DFT results

According to r²SCAN+rVV10, Sr2H2IBr (P4mm) (remark: without LO-TO splitting) has a maximum zone-center phonon frequency (no LO-TO splitting) of 926 1/cm.
According to GGA-PBEsol, tetragonal ThOsPO (P4/nmm) has a thermal pressure coefficient at room temperature (PBEsol) of 3.70 MPa/K and a PBEsol magnitude of the mean linear thermal expansivity at room temperature of 6.9 ppm/K.
At the r²SCAN+rVV10 level, cubic NaWO3 shows a density ρ of 7.31 g/cm³, an energy relative to competing phases of 6 meV per atom, a cohesion energy of 5.94 eV per atom and a DOS(EF) of 0.19 per eV per atom.
According to r²SCAN, tetragonal NaLiSO4 (I-4) has an E_f of -1.99 eV per atom.
At the r²SCAN+rVV10 level, rhombohedral CaMgP2Se6 (R3) (remark: without LO-TO splitting) shows a maximum zone-center phonon frequency (no LO-TO splitting) of 484 1/cm.
According to vdW-DF-cx, monoclinic NbS2Cl2 (C2/m) has a magnetic moment of 0.00 Bohr magnetons per atom.
At the r²SCAN level, orthorhombic CsAuTe (cesium gold telluride) (Pmma) shows a r2SCAN high-frequency relative permittivity of 5.55.
According to r²SCAN+rVV10, Th3Zr2BBi3 (P63/mcm) has a mean atomic volume of 25.5 Å³ per atom.
According to PBEsol with the coupling to phonons, La6YTh (Fm-3m) has an electronic heat capacity coefficient γel of 100.73 mJ/(mol K²).
According to rev-vdW-DF2, trigonal Lu2NCl2 (P-3m1) has a mean atomic volume of 19.0 Å³ per atom.
According to GGA-PBEsol, BaSr3 (Pm-3m) has a density ρ of 3.07 g/cm³ and a DOS(EF) of 1.06 per eV per atom.
At the r²SCAN level, hexagonal Mg3Pt intermetallic (P6_3/mmc) shows a density ρ of 5.87 g/cm³ and a DOS(EF) of 0.44 per eV per atom.
According to r²SCAN with independent particles and r²SCAN's gap, at long wavelengths, rhombohedral CsTaF6 (cesium tantalum fluoride) (R-3) (gap: own, wavelength: 589, thickness: 500) has a n(0) (IPA) of 1.54 and a long-wavelength birefringence in the independent-particle approximation of 0.013.
According to r²SCAN, rhombohedral InGaTe2 (indium gallium telluride) (R3m) has a mean atomic volume of 35.4 Å³ per atom.
According to r²SCAN, half-Heusler TiPtGe (F-43m) has a density ρ of 9.97 g/cm³, an energy relative to competing phases of -232 meV per atom and a cohesion energy of 5.72 eV per atom.
According to r²SCAN+rVV10, trigonal In4Sn intermetallic (P3m1) has a mean absorption cross section per unit volume of a small sphere in water at wavelengths from 700 to 1350 nm of 0.8 μm² per μm³ and a mean absorption cross section per unit volume of a small sphere in water at wavelengths from 400 to 700 nm of 3.1 μm² per μm³.